Calculations on a (110)-oriented surface of Pb3SeTe2 in I4/mmm, tetragonal (6.3 Å thick film) with PBE0@PBE yield an electron affinity of 2.89 eV.

Calculations on a (001)-oriented surface of rock-salt titanium monocarbide (4.3 Å thick film) with DFT (PBEsol) yield a surface energy per unit area of 2.04 J/m². When TiC (Fm-3m) is measured, the mean surface energy is 1.19 J/m² (face).

With DFT (PBE), we obtain for Sn substituting for In in chalcopyrite CuInSe2 in I-42d (1 in 8) (remark: doubtful: it includes the strain energy of another functional's geometry) a substitution energy of 0.93 eV.

With DFT (PBE), we obtain for BaCaRu2O6 in Fm-3m a near-Fermi-level density of states (DOS, window half-width ≈ 0.4 eV) of 0.534 states/eV per atom, a near-EF spin polarization of -4.10 %, a GH of 77.84 GPa, a VRH Young's modulus of 200.6 GPa, a maximum zone-centre vibrational frequency of the computational cell of 656.7 cm⁻¹ and a largest local spin magnetic moment μ_spin of 0.985 Bohr magnetons.

With r2SCAN meta-GGA, we obtain for In3AlP3Sb in Pmm2, orthorhombic (remark: doubtful) a directionally averaged hole effective mass (harmonic mean) of 0.181 m_0.

With DFT (PBEsol), we obtain for CdMgSSe in P3m1, trigonal a formation energy from the elements of -0.93 eV atom⁻¹.

Calculations on Ga_{Al} (site 5 of 8) in Ti3MoAl8 in Imm2, orthorhombic (6.25% Ga-doped) with DFT-LDA (remark: doubtful: the cells may differ in a second way, such as a distortion that only some of them made, so their differences needn't come from the stated change) yield a near-Fermi-level density of states (DOS, window half-width ≈ 0.4 eV) of 0.539 states/eV per atom.

Calculations on a neutral Si-on-Ge antisite in GeSiO4 in P21 (24-atom cell) with DFT (PBEsol) yield a mean outward NN displacement Δr around the defect of -0.121 Å and a maximum displacement of a host atom from its unrelaxed position of 0.142 Å.